rhombohedral LaAlO3 in R-3c, N on O's site next to Si on Al's site, charge 0, C1 symmetry | HSE06 at r2SCAN's lattice | length of the defect's N-Si bond 1.786 angstrom